* Al3BP4 (Cm), neutral Al vacancy (site 2 of 3), 32-atom cell, from the pure elements: PBE+D3(BJ) (remark: doubtful: it includes the strain energy of another functional's geometry) defect formation enthalpy ΔHf 3.30 eV
* ThOs2Si2 (I4/mmm), (100) surface, 6.3 Å film: r2SCAN avg. NN distance rNN 2.525 angstrom, height difference between the highest and lowest nuclei in the film 4.300 angstrom, minimum atomic pair distance r_min 2.324 angstrom
* NiSi2 (Fm-3m): PBEsol (remark: doubtful) near-Fermi-level density of states (DOS, window half-width ≈ 0.4 eV) 0.263 states/eV per atom
* BaNi2Sb2Ti (R3m): PBEsol formation enthalpy -0.61 eV/atom
* O5RuW (Pmma): r2SCAN unit-cell edge length a 6.874 angstrom, b-axis length 3.735 angstrom, c-axis lattice parameter 6.233 angstrom
* CdMg2O4Zn (P4/mmm), neutral F interstitial defect, 32-atom simulation cell, with respect to the elemental phases: PBE+D3 (remark: doubtful: it includes the strain energy of another functional's geometry) defect formation enthalpy ΔHf 0.21 eV
* SSeW, Sb incorporated on the S sublattice in a sheet, sublattice concentration 1/12: HSE06 calculated largest energy gap near the Fermi level 1.548 eV, calculated occupied-unoccupied gap 0.323 eV, maximum local spin moment 0.132 μ_B
* NbS4V (100) surface (Cmmm), 12.3 Å thin film: SevenNet-0 (machine-learned potential) surface energy σ 0.20 J/m2
* Ga2NP (P3m1), (11-20) surface, 3.5 Å film: r2SCAN (remark: doubtful: it includes the strain energy of another functional's geometry) surface energy σ 0.38 J/m2
* AlCdZr2Ni4In2 (Amm2): LAK (remark: doubtful: the average over energy may be far from the value at the Fermi level itself, and can even change the other way) near-Fermi-level density of states (DOS, window half-width ≈ 0.4 eV) 0.551 states/eV per atom
* Ga2InN3 (P3m1), neutral Ga antisite on the N site (site 1 of 6), 36-atom simulation cell: PBEsol (remark: doubtful) net magnetic moment of the simulation cell (spin only) 0.375 μ_B, maximum local spin moment 0.039 μ_B
* AlCoPtTi (Pmmm), Sc incorporated on the Ti sublattice, x_Sc = 25%: PBEsol near-Fermi-level density of states (DOS, window half-width ≈ 0.4 eV) 0.706 states/eV per atom, spin polarization P close to the Fermi level 13.76 %, net magnetic moment of the simulation cell (spin only) 3.143 μ_B, maximum local spin moment 0.790 μ_B